Crystal & Space group & Functional & ρ × λ (worst axis) [×10⁻¹⁶ Ω m²] \\
\hline
tetragonal BaAg$_{2}$BiAs & P4/nmm & r2SCAN+rVV10 & 250 \\
orthorhombic YVB$_{4}$ & Pbam & DFT-r2SCAN & 73.6 \\
monoclinic Ba$_{2}$Pt$_{2}$In & C2/c & DFT-r2SCAN & 79.1 \\
tetragonal YCuZnGa$_{2}$ & I$\bar{4}$m2 & DFT-r2SCAN & 14.1 \\
tetragonal Zr$_{5}$SbP$_{2}$ & I4/mcm & DFT-r2SCAN & 35.6 \\
tetragonal Sc$_{5}$Ru$_{4}$Cd & P4/mmm & DFT-r2SCAN & 12.2 \\
tetragonal La$_{2}$MgIn$_{9}$ & P4/mmm & DFT-r2SCAN & 20.3 \\
orthorhombic YRuGa & Pnma & DFT-r2SCAN & 24.7 \\